rev-vdW-DF2 predicts that the band of the C-C stretch of CH bonded to two C and Mg (the lower in wavenumber of 2 such; one mode per cell) at the reacting site after the step O-SiMe3* + MgCp2 → O-Mg(C5H5)* + Si(C5H5)Me3 (earlier: SiMe3(NMe2) binds at O-H and loses NMe2 as HNMe2) on α-cristobalite SiO2(101) with 4.9 single silanols per nm² (1.6 nm² cell) (remark: the product may have lower forms) has a mean length of the stretching bonds of 1.424 Å.